First-principles data

With DFT-PBE, we obtain for InGa2AlP4 in C2 a mixing enthalpy with respect to I-42m In3AlP4 and I-42m Ga3AlP4 of 11.40 meV per atom.